Computed values

| Formula | System | Theory | Remark | Bader charge of Ni (ground state) [e] | Bader charge of Ni (with the core hole, counting its charge) [e] |
|---|---|---|---|---|---|
| clean NiAl(110) | surface Ni atom (bonded to 6 Al and 4 Ni, and to N of the adsorbate; level with the adsorbate-free surface's top heavy atom) beside intact adsorbed NH2, adsorbate coverage of 1.08 per nm² | r²SCAN on r²SCAN+rVV10 geometries | - | -1.15 | -0.44 |
| bare Pnma-NiSi(010) (shortest cell edge along b) | surface Ni atom (bonded to 4 Si, and to C of the adsorbate; level with the adsorbate-free surface's top heavy atom) beside reacted acetic acid (split into C2H3O (on Ni and Si) and OH (on Si)), adsorbate coverage of 0.89 per nm² | r²SCAN on r²SCAN+rVV10 geometries | the thin slab distorts; the surface is metastable, as it has a lower form; other products may be lower | -0.43 | -0.06 |